Calculated properties

Crystal & Space group & System & Theory & Remark & Result & experimental value \\
\hline
Li2PbGeS4 & I-4 & -3% biaxial strain in the (001) plane & PBE+D3 & - & hole mass (harmonic mean over directions) 1.036 m_e; energy relative to the unstrained cell 4.296 meV/atom; mean in-plane stress, positive in tension -1.002 GPa & - \\
trigonal Se & P3221 & - & GLLB-SC & - & hole mass (harmonic mean over directions) 0.411 m_e & hole mass 1.4 m_e (trigonal, density-of-states) \\
orthorhombic TiBrCl & Fddd & - & DFT-LDA & doubtful & hole mass (harmonic mean over directions) 3.134 m_e & - \\
defect chalcopyrite zinc thiogallate & - & - & r²SCAN & - & hole mass (harmonic mean over directions) 0.489 m_e & - \\
rhombohedral InGa$_4$AlSb$_6$ & R3 & - & r2SCAN+D4 & doubtful: the gap is so narrow that the bands may be inverted & hole mass (harmonic mean over directions) 0.084 m_e & - \\
monoclinic zirconium titanate & Pc & using the HfZrO$_4$ cell parameters & GGA-PBE & doubtful & hole mass (harmonic mean over directions) 1.631 m_e & - \\
Ge5Si & Imm2 & -0.75% biaxial strain in the (001) plane & r²SCAN & - & hole mass (harmonic mean over directions) 0.101 m_e; energy relative to the unstrained cell 1.176 meV/atom; mean in-plane stress, positive in tension -1.141 GPa & - \\
trigonal GeSi$_4$C$_5$ & P3m1 & -0.5% isotropic strain within the (0001) plane & GFN1-xTB (tight binding) & - & hole mass (harmonic mean over directions) 0.827 m_e; energy relative to the unstrained cell 0.864 meV/atom; mean in-plane stress, positive in tension -2.425 GPa & - \\
monoclinic tungsten(VI) oxide & P2$_1$/c & - & GGA-PBEsol & doubtful & hole mass (harmonic mean over directions) 1.854 m_e & - \\
monoclinic Ga$_2$AlSbAs$_2$ & Cm & - & DFT-LDA & - & hole mass (harmonic mean over directions) 0.106 m_e & - \\
anti-CdCl2-type Cs2O & R-3m & -3.6% biaxial strain in the (0001) plane & PBE+D3(BJ) & doubtful & hole mass (harmonic mean over directions) 2.140 m_e & - \\
monoclinic GaAl$_3$P$_2$As$_2$ & Pm & ε_[001] = +2.4%, uniaxial & PBEsol+SOC & - & hole mass (harmonic mean over directions) 0.243 m_e & - \\